ZrRb2Te3 (P21/c) by r2SCAN+rVV10 -> calculated band gap 0.5 eV
SnCdAg2Te2Se2 (C2) by HSE06 -> calculated band gap 0.7 eV
NASICON-type TlTi2P3O12 by DD-r2SCANH with spin-orbit coupling -> calculated band gap 5.1 eV
bismuth tungstate (Bi2WO6) (Aea2) by HSE06 -> calculated band gap 3.5 eV